When the (010) surface of molybdenum nickel boride (Mo2NiB2) (Immm) (6.7 Å thick film) is calculated with LDA, the surface energy γ is 3.57 J m-2.

When the (100) surface of YFe2Si2 (I4/mmm) (3.9 Å film) is calculated with SevenNet-l3i5 (machine-learned potential), the surface energy γ is 1.91 J m-2.